Computed values

Crystal	Space group	System	Method	Least direct gap by G0W0 from HSE06 with spin-orbit coupling [eV]	Excess of the least direct gap over the band gap by G0W0 from HSE06 with spin-orbit coupling [eV]
Li3LaAs2	P-3m1, #164	start: HSE06	G₀W₀@HSE06 (with r²SCAN's spin-orbit coupling added)	1.50	0.54